Simulation summary

Zn3LaN3 [P63/mmc], substitutional Ga impurity at the Zn site (Ga_{Zn}) (4-fold site), 1 in 18; DFT (r2SCAN) (remark: doubtful); net spin moment of the cell 0.250 μB; largest spin moment on one atom 0.034 μB